DFT results

Q: What does TASK give for an O vacancy near the interface of monoclinic HfO2(001) on amorphous SiO2 (0.5 Å into the monoclinic HfO2 from interface 2) (remark: one site in one model; shallow levels aren't counted; includes a wider rearrangement of the stack)?
A: The favored charge state at E$_{F}$ = E$_{V}$ of monoclinic HfO$_{2}$ is 2 e and the stable charge with the Fermi level at the CBM of monoclinic HfO$_{2}$ is -2 e.